DFT results

compound	symmetry	theory	volume [Å³ per atom]
Y6ZnTe3S2	C2/m	r2SCAN+rVV10	25.6
K3FeS3	P21/c	r2SCAN+rVV10	26.7
KNpH2Cl8	P-1	r2SCAN+rVV10	25.5
Sc2Ti2O5S2	I4/mmm	r²SCAN	13.7